Simulation summary

Q: What does PW91 give for a nanosheet of Ge1 S1 Se1 (remark: doubtful)?
A: The E_vac − E_CBM is 5.5 eV.

Q: What does DFT (PBEsol) give for a sheet of PbZrBr6 (+3% biaxial strain in its plane)?
A: The E_vac − E_CBM is 4.3 eV.

Q: What does r2SCAN meta-GGA give for a sheet of GeSnSe4 (+0.8% biaxial strain in its plane)?
A: The E_vac − E_CBM is 5.7 eV.

Task: estimate the r2SCAN+rVV10 result for a nanosheet of Ge1 O3 Ti1.
Answer: E_vac − E_CBM 4.1 eV